the gas-phase dissociation acnac⁺ (rearranged) → CH3C(O)CHC(CH3)N⁺ (rearranged) + CH3 (parent molecule: the neutral radical of the 4-methylamino-3-penten-2-onato ligand) was studied in ωB97M-V//ωB97X-D3(BJ) (remark: not checked against measurements), where its ΔE of dissociation at 0 K equals 2.72 eV. Within ωB97M-V//ωB97X-D3(BJ), loss of neutral NH$_{2}$ from WF(NH$_{2}$)⁻ to form WF⁻ in the gas phase (remark: not checked against measurements) is found to have a ΔE of dissociation at 0 K of 4.07 eV.